Calculated properties

IrCp(CO)2 adsorbed on Ir(100) was studied in rev-vdW-DF2 (remark: this method missed its lab check on binding energies; an adsorbate's ring lies on the surface, and has nearly left its metal), where its adsorption Gibbs free energy ΔG_ads(T, p) at T = 200 °C and p = 10 Pa, harmonic approximation equals -3.25 eV, its adsorption Gibbs free energy ΔG_ads(T, p) at T = 300 °C and p = 10 Pa, harmonic approximation equals -2.94 eV and its adsorption Gibbs free energy ΔG_ads(T, p) at T = 400 °C and p = 10 Pa, harmonic approximation equals -2.63 eV.

Within DFT-r2SCAN, tungsten substituting for aluminum at the Σ3 (112)[1-10] symmetric tilt grain boundary in L1_2 Al3Sc (solute at its minimum-energy site, area per solute 1.64 nm²) is found to have a distance from the W solute to the nearest Al atom of 2.62 Å, a distance from the W solute to the nearest Sc atom of 3.03 Å, a Bader partial charge of the W impurity atom of -2.64 e and a Voronoi volume of the W solute of 18.3 Å3.

Silver on the gallium site (Ag_{Ga}) in GaN (charge 0, spin 1, about Cs symmetry, nucleus: Ag with 4 N at 2.13 to 2.18 Å, part of the defect, 2.18 Å from the atom with the most spin) was studied in r²SCAN on HSE06 geometries, where its ∫(ρ↑ − ρ↓) dV over the atom's Voronoi cell equals 0.453 electrons.

Osmium on the indium site (Os_{In}) in cubic In2O3 (charge +2, spin 3/2, on the In site with 6 O at a mean 2.18 Å, about S6 symmetry, nucleus: O with 4 In at 2.16 to 2.21 Å, 4.49 Å from the atom with the most spin, mean of 6 alike) was studied in DFT-HSE06, where its isotropic ¹⁷O HFCC equals -0.28 MHz, its ¹⁷O anisotropic HFCC A_aniso (A∥ = A_iso + 2A_aniso) equals -0.18 MHz, its nuclear quadrupole coupling constant of ¹⁷O equals 0.99 MHz, its electric field gradient asymmetry parameter equals 0.56, its ∫(ρ↑ − ρ↓) dV over the atom's Voronoi cell equals 0.003 electrons and its l = 1 component of the spin population in the atom's PAW sphere equals 0.002 electrons.

a bilayer of MoSiGeN4 (N-Si-N-Mo-N-Ge-N from the bottom) in AbBcBbA BcCaCcB stacking (sites labeled bottom to top, uppercase for anions and lowercase for cations) was studied in r²SCAN+rVV10 (remark: not checked against measurements), where its electrostatic potential difference (vacuum above minus vacuum below) equals -953.5 mV and its electron transfer from the bottom layer to the top layer equals -1.95 ×10¹² cm⁻².

An oxygen-site vacancy neighboring phosphorus on the silicon site (V_{O}–P_{Si}) in zircon-type HfSiO4 (charge -3, atom: O with 1 P at 1.71 Å and 2 Hf at 2.14 to 2.31 Å, 1.5 Å from the defect) was studied in DFT-r2SCAN, where its ground-state Bader charge of O equals -1.39 e and its change in O Bader charge relative to the perfect crystal equals 0.09 e.

Within HISS, chlorine on the carbon site neighboring carbon on the silicon site (Cl_{C}–C_{Si}) in 4H-SiC (on the hexagonal site of C and the quasi-cubic site of Si, magnetic moment 0 μB at charge +3 and 1 μB at charge +2, metastable configuration at charge +2) (remark: such barriers missed their lab check, and real ones can be far lower) is found to have a hole capture barrier E_b (classical, CCD, initial charge state q = +2) of 0.27 eV and a Marcus barrier height for hole trapping at the defect with charge +2 of 0.31 eV.

Zr impurity in hexagonal NbSi2 (space group P6_222) (element-rich limits at μ_i = μ_i(pure element) or where a vacancy formation energy reaches zero, other compounds neglected) was studied in PBEsol on r²SCAN geometries (remark: the same calculation in r2SCAN missed its lab check; this route is in doubt), where its equilibrium activation energy Q for diffusion via Nb vacancies in the Nb-rich limit, measured from its lowest-energy site equals 8.64 eV and its equilibrium activation energy Q for diffusion via Nb vacancies in the Si-rich limit, measured from its lowest-energy site equals 6.66 eV.

Within PBEsol ΔSCF on r²SCAN+rVV10 geometries, a Br atom (bonded to Si of the surface) of reacted HBr (split into Br (on Si) and H (on Si)) on unpassivated Si(111) surface in the 2×2 adatom–rest-atom structure (coverage = 0.65/nm2) (remark: not checked against measurements; the real surface's full reconstruction is left out; other products may be lower) is found to have a Br 3d5/2 XPS chemical shift referenced to the Br atom bonded to H in the free HBr molecule of -3.47 eV.

Within DFT-r2SCAN, iron in an interstitial position (Fe_{i}) in sapphire (Al2O3) (total magnetic moment 0 μB for q = +2 and 1 μB for q = +1, metastable configuration at q = +1) (remark: the spin is unsure; a lower electronic state was found; this method missed its lab check) is found to have an ε(2+/1+) − E_v of 4.24 eV and an E_c − ε(2+/1+) of 2.91 eV.

gaseous Co(CO)2(NO)(py) (name: dicarbonyl(nitrosyl)(pyridine)cobalt) was studied in ωB97M-V//ωB97X-D3(BJ) (remark: not checked against measurements; spin-contaminated), where its IP_vert equals 6.94 eV, its adiabatic ionization potential equals 6.38 eV, its VEA equals 0.12 eV, its adiabatic electron affinity EA_ad (anion fragments into a weakly bound complex) equals 0.85 eV and its vertical electron detachment energy of the weakly bound anionic fragment complex equals 2.29 eV.

Within DFT-r2SCAN, cobalt on the lanthanum site (Co_{La}) in A-La2O3 (total magnetic moment 3 μB for q = -1 and 2 μB for q = -2, metastable configuration at q = -1) (remark: it has rearranged away from the named sites; a real capture probably passes through an excited state; such barriers missed their lab check, and real ones can be far lower) is found to have a classical electron trapping barrier from configuration-coordinate potential energy curves, defect charge -1 before capture of 0.10 eV and a Marcus barrier height for electron trapping at the defect with charge -1 of 0.07 eV.

interstitial F in amorphous In-Ga-Zn oxide (In:Ga:Zn = 1:4:1) (mean over sites) was studied in DD-PBE0 + transition-state theory with r²SCAN prefactors (remark: a learned potential made the glass; not checked against measurements; a lower hop is often missed; one hop doesn't show how mobile it is), where its log10 of the lowest-barrier hop rate per second, charge -1, F moving to another site, at 100 °C equals -2.2, its log10 of the lowest-barrier hop rate per second, charge -1, F moving to another site, at 250 °C equals 2.1 and its log10 of the lowest-barrier hop rate per second, charge -1, F moving to another site, at 400 °C equals 4.6.

Within rev-vdW-DF2, gaseous Er2(OtBu)2(C5H5)4 in the saturated vapor over solid Er2(OtBu)2(C5H5)4 (molecular crystal in the P21/c structure, primitive cell of 2 formula units) (remark: this method missed its lab check on differences between like compounds; melting and decomposition are ignored; this method overstates metal-organics' vapor pressures, on average over tenfold; a very soft mode may overstate the entropy and pressure; this functional's sublimation energies depend on the pseudopotentials) is found to have a mole fraction in the saturated vapor at a total pressure of 1 Torr of 0.023.

ZrSSe/PtSe2 heterobilayer (top/bottom) in AbC/AcB stacking, upper layer Se-Zr-S bottom to top (stacking sequence read from the bottom up, capital letters denote anions, lattice-matched by strain) was studied in HSE06 on r²SCAN+rVV10 geometries (remark: not checked against measurements), where its calculated energy band gap equals 1.0 eV.

Scandium diffusion by exchange with a vacancy in tetragonal Al3Ru2 (space group I4/mmm) (on the Ru sublattice, in a pair with one Ru vacancy) was studied in RPBE on r²SCAN geometries (remark: not checked against measurements; a structure wasn't relaxed in its final electronic state), where its solute–vacancy binding enthalpy at 0 K (positive when the pair is bound) equals 0.37 eV.